SnSiC2 [P-4m2] by PBE → energy of mixing from SiC and SnC in the F-43m structure 105.3 meV/atom